Calculated properties

- Al_Ga + F near the interface of amorphous Al₂O₃ on amorphous InGaZnO₄, in the amorphous InGaZnO₄, 0.4 Å away from interface 1: TASK (remark: one site in one model; the glass itself may hold the carrier; includes a wider rearrangement of the stack; involves a charge at which the stack's own anions bond to each other; the same calculation in HSE06 missed its lab check) Et − Ev (+2/-1), a-InGaZnO₄ 0.75 eV
- a-GaZnO (Ga:Zn = 5:1), O atom (bonded to 3 Ga at 1.82 to 2.12 Å), defect-free, melt-quenched sample 5: HSE06 on r²SCAN geometries (remark: such values missed their lab check; a learned potential made the glass) C_Q(¹⁷O) 5.50 MHz
- gaseous IrCp(CO)(thf)⁺, doublet, cation of: carbonyl(cyclopentadienyl)(tetrahydrofuran)iridium: ωB97X-D3(BJ) Ir Hirshfeld charge 0.21 e, net Hirshfeld charge on the C₅H₅ ligand 0.33 e, net Hirshfeld charge on coordinated CO 0.07 e, summed Hirshfeld atomic charges of the THF ligand 0.38 e, Hirshfeld spin on Ir 0.58, total Hirshfeld spin population of the C5H5 fragment 0.27
- bare m-HfO₂(001) surface, Mo atom (bonded to 6 C) of intact adsorbed Mo(CO)6, surface coverage 0.95 nm⁻²: r²SCAN on r²SCAN+rVV10 geometries (remark: the surface is metastable, as it has a lower form; a bond of the surface opens) Mo Bader charge (ground state) 1.42 e, Bader atomic charge q(Mo) in the core-hole final state, hole charge counted 1.12 e, Bader electrons gained by the adsorbate upon core-hole creation (overestimates the charge transfer) 0.17
- CH₃CHCHC adsorbate on the Al/Ru-terminated RuAl(110) facet: rev-vdW-DF2 d(C_ads–Ru_surf), shortest 1.89 Å, d(C_ads–Al_surf), shortest 2.43 Å, longest C-C bond length in the adsorbate 1.50 Å, longest C–H bond in the adsorbed species 1.10 Å
- BN in the cubic F-43m structure with 6.25% of the N atoms replaced by Si (5.3×10²¹ cm⁻³), periodic impurity array (q = 0), undoped r2SCAN latt. params., site sym. -43m, w/o SOC: r2SCAN meta-GGA (remark: not checked against measurements; another form is close in energy, and other methods may prefer it; its carriers are neither clearly free nor bound; the valence band edge is ill-defined) calculated minority-channel Si p gap-level centroid, E − E_VBM 1.62 eV, calculated bottom of the minority-spin Si p level in the gap above the valence band edge 1.32 eV, calculated E_top(Si p, minority spin, in gap) − E_VBM 1.91 eV, occupation of the minority-spin Si p level in the band gap 86 %, Si projection of the minority-spin Si p-like in-gap band 28 %
- amorphous In-Zn oxide (In:Zn = 2:1), In atom (bonded to 5 O; 3.60 Å from the defect) at an O vacancy holding two H (charge 0; as two H on metals; the missing O was bonded to 3 In and 1 Zn; nearest metals In at 2.0 Å, In at 2.1 Å, In at 2.4 Å, Zn at 2.7 Å and In at 3.3 Å): r2SCAN meta-GGA (remark: not checked against measurements; a learned potential made the glass; with the core hole its sign may differ) In 1s binding energy shift without final-state effects, relative to the In average in the defect-free film -0.11 eV, initial-state In 1s core-level binding energy shift relative to the same atom in the defect-free structure 0.04 eV
- Si vacancy with added 2 H near the interface of pseudomorphic Si0.75Ge0.25 on Si(001), 3.4 angstroms inside the Si₀.₇₅Ge₀.₂₅ from interface 1: HSE06 hybrid DFT (remark: one site in one model; not checked against measurements) binding energy (positive if bound) relative to 2 separate atoms of interstitial H 8.3 Å into the Si0.75Ge0.25 (Fermi level at mid-gap of Si0.75Ge0.25) 4.44 eV, binding energy (positive if bound) relative to 2 separate atoms of interstitial H 8.3 Å into the Si0.75Ge0.25 (Fermi level at the CBM of Si0.75Ge0.25) 2.83 eV
- wurtzite AlN (space group P63mc), Li on Al's site next to Sc on Al's site, charge 0, spin 1, about Cs symmetry, nucleus: Al with 4 N at 1.87 to 1.91 Å, 1.91 Å from the atom with the most spin, mean of 2 alike: HSE06 hybrid DFT ²⁷Al nuclear quadrupole coupling constant (NQCC) 5.88 MHz, ηQ 0.15, Voronoi atomic spin population ρ 0.002 electrons, site-projected net spin of s character (PAW sphere) -0.003 electrons, Np↑ − Np↓ in the atom's PAW sphere -0.003 electrons, d-orbital spin population in the atom's PAW sphere 0.005 electrons
- gas-phase ion-pair formation e⁻ + MnCp(CO)(NH3) → MnCp(NH3)⁻ (as loosely held pieces) + CO⁺ + e⁻: B2GP-PLYP-D3(BJ)//ωB97X-D3(BJ) (remark: not checked against measurements; a ground state's spin is unsure; spin-contaminated) thermochemical threshold Eth(0 K) 13.90 eV
- amorphous 3:1:1 indium-gallium-zinc oxide, O atom (neighbours Zn at 1.91 Å (which has 4 O), Zn at 1.97 Å (3 O), In at 2.04 Å (4 O); 2.39 Å from the defect) at an O vacancy (charge 0; the missing O was bonded to 2 In and 2 Zn; nearest metals Zn at 1.6 Å, Zn at 1.8 Å, In at 1.8 Å, In at 2.5 Å and Zn at 3.7 Å): HSE06 on r²SCAN geometries (remark: such values missed their lab check; a learned potential made the glass) C_Q(¹⁷O) 5.35 MHz, asymmetry parameter η of the electric field gradient tensor 0.71
- the aqueous cleavage of the Si-Si bond of SiH2F-SiH3 (a cluster model of silicon) by OH⁻, 3 further explicit waters, etchant at 1 mol/L, associative path: PBE0-D3(BJ)/SMD//B3LYP-D4 (remark: this method missed its lab check; rough, as its top isn't a saddle) Gibbs free energy barrier at 25 °C (largest rise from the reactants or any preceding minimum) 32.5 kJ mol⁻¹, common logarithm of the transition-state theory (TST) rate per bond per second in 1 molar etchant at 25 °C 7.1
- monoclinic ZrO₂ (P21/c) alloyed with Si and Ce at 3.12% and 3.12% of the metal sites, respectively, no applied stress, one SQS realization with cell contents Zr₃₀SiCeO₆₄: HSE06 hybrid DFT (remark: not checked against measurements) calculated energy band gap (counting any defect levels) 4.26 eV
- aqueous cleavage of the Si-N bond of SiCl(OH)2-NHSiH3 (a cluster model of nitride with leftover Cl) by F⁻ with NH4⁺, reactants plus 3 explicit H2O, preformed etchant complex conc. 1 M, associative mechanism: PBE0-D3(BJ)/SMD//B3LYP-D4 (remark: this method missed its lab check) Gibbs energy ΔG at 25 °C of the third intermediate (an adduct) referenced to infinitely separated reactants 14.3 kJ mol⁻¹, ΔG‡ of TS4 (Si–N bond scission) measured from the separated reactants at 25 °C 24.1 kJ mol⁻¹, Gibbs free energy change from the separated reactants to the product complex at 25 °C -18.6 kJ mol⁻¹
- a-GaZnO (Ga:Zn = 1:5), O atom (neighbours Ga at 2.03 Å (which has 5 O), Zn at 2.03 Å (4 O), Zn at 2.07 Å (4 O), Zn at 2.12 Å (4 O)), undefected host, quenched structure no. 6, broadening width 1 eV, energies corrected to reproduce the experimental peak in ZnO: LAK with a full core hole on r²SCAN geometries (remark: such values missed their lab check; a learned potential made the glass) O K-edge absorption onset at a cross section of 0.25 Mb 531.95 eV, O K-edge XAS centroid (528–548 eV) 538.21 eV, X-ray energy at which the O K-edge absorption has its only peak 533.9 eV
- sinoite (disilicon dinitride oxide), Sr_Si: DD-RSH-CAM (remark: the host's gap may be too wide) E(2+/+) - E_VBM 1.69 eV, E_CBM - E(2+/+) 6.44 eV, E(+/0) - E_VBM 2.19 eV, E_CBM - E(+/0) 5.94 eV
- SiO2 on 4H-SiC(11-20), Si atom (bonded to 3 O at 1.61 to 1.65 Å and 1 C at 1.82 Å; 1.3 Å from the defect's centre; 0.4 Å into the amorphous SiO2 from the interface) at a Si vacancy (charge -2; 0.7 Å into the 4H-SiC from the interface) in a stack: r²SCAN ΔSCF on HSE06 geometries (remark: atoms' shifts narrowly missed their lab check; one small model of the interface; atoms move off their sites; not converged with the cell's size; the frozen core made Si's shifts 12% too large in test molecules; includes this model's interface dipole) Si 2p binding energy minus its average over interior sites of the 4H-SiC without the defect 0.48 eV
- Zn₂SnO₄ (P₄₁₂₂):Sb_Sn 12.5%, 1.5×10²¹ cm⁻³, periodic charge-neutral doping, pristine r2SCAN lattice constants, SOC not included: LAK on r²SCAN geometries (remark: not checked against measurements) band velocity at EF normalised to the undoped value after correction for band folding by the dopant array 1, spectral weight retained by the unfolded band at EF 95 %, relative Sb weight in the band's Fermi-surface states 8.5 %, fraction of the band on the replaced host atom prior to doping, at the Fermi surface 2.8 %
- oxidation of Si(SiH₃)₂F-SiH₃ (a cluster analogue of silicon) at its Si-Si linkage by H₂O₂ plus HF in aqueous media, stepwise oxidation mechanism, with 3 additional explicit waters, etchant as a preformed complex at 1 M: ωB97M-V/SMD//B3LYP-D4 (remark: this method missed its lab check) electronic energy change on forming the reactant complex from the isolated reactants -33.8 kJ mol⁻¹, ΔEel(separated reactants → TS1, Si–O formation + H transfer) -2.6 kJ mol⁻¹, electronic energy ΔE of the addition intermediate referenced to the free reactants -6.1 kJ mol⁻¹, electronic energy of the second transition state relative to the separated reactants (Si-O forms, Si-Si breaks, O-O breaks and 3 H transfers) 33.8 kJ/mol, ΔE_elec of the product complex vs. separated reactants -570.4 kJ mol⁻¹
- dissociation of adsorbed NH₃ into adsorbed NH₂ and H on CO-precovered Mo(321) (9.0 CO per nm²), simulation cell of 1.11 nm² in the surface plane: RPBE//rev-vdW-DF2 (remark: the layer has a lower arrangement that the search missed; the search may have missed a lower arrangement of the layer; any barrier to entering the layer is left out) apparent activation energy relative to the gas-phase reactant 0.90 eV
- dimerized Si₀.₅Ge₀.₅(100)-(2×1) with all dimer atoms singly capped by chlorine, etch step H(g) → H (on the site's neighbour Si), with none of the surface's bonds parted (the first reaction of H• near the Si-Si back bond of (*Si)2SiCl2; once the site has reacted with 1 Cl2), near the site: one Si that starts bonded to Si at 2.33, Si at 2.35, Si at 2.35 and Ge at 2.41 Å, 1.22 nm² cell: r²SCAN+rVV10 (remark: includes the strain of a crowded layer; one random arrangement of the alloy) change in outward dipole moment per cell from the initial surface to the adsorbed products 0.00 e Å
- gaseous MoPhCl5, name: pentachloro(phenyl)molybdenum: G0W0@ωB97X-D3(BJ)//ωB97X-D3(BJ) (remark: not checked against measurements) ionisation energy of occupied level 7, counted from the highest, degenerate levels grouped 11.4 eV, ionisation energy of occupied level 8, counted from the highest, degenerate levels grouped 12.0 eV, ionisation energy of occupied level 9, counted from the highest, degenerate levels grouped 12.6 eV, ionisation energy of occupied level 10, counted from the highest, degenerate levels grouped 12.8 eV, ionisation energy of occupied level 11, counted from the highest, degenerate levels grouped 12.9 eV, ionisation energy of occupied level 12, counted from the highest, degenerate levels grouped 13.6 eV
- aqueous cleavage of the Si-O bond of Si(OH)2-O in the ring Si(OH)2O(SiH2O)3 (a cluster model of SiO2) by HF2⁻ with NH4⁺, reactants plus 3 explicit H2O, preformed etchant complex conc. 1 M, associative mechanism: LC-ωPBE-D3(BJ)/SMD//B3LYP-D4 (remark: this method missed its lab check) Gibbs free energy of the reactant complex relative to the separated reactants at 25 °C 16.1 kJ mol⁻¹, Gibbs free energy difference ΔG at 25 °C of transition state 1 (Si-F formation accompanied by H transfer) with respect to the sum of the isolated reactants 46.8 kJ mol⁻¹, ΔG for forming the first intermediate, an adduct, from the separate reactants at 25 °C 33.0 kJ mol⁻¹, ΔG(separated reactants → adduct Int2) at 25 °C 45.6 kJ mol⁻¹, ΔG(separated reactants → Si-O cleavage TS3) at 25 °C 48.2 kJ mol⁻¹, Gibbs free energy change from the separated reactants to the product complex at 25 °C 15.4 kJ mol⁻¹
- gaseous CrCp(OH), name: (cyclopentadienyl)(hydroxo)chromium: B2GP-PLYP-D3(BJ)//ωB97X-D3(BJ) (remark: not checked against measurements) vertical ionization potential 6.84 eV, adiabatic ionisation energy 6.39 eV, AEA 0.58 eV, anion VDE 1.19 eV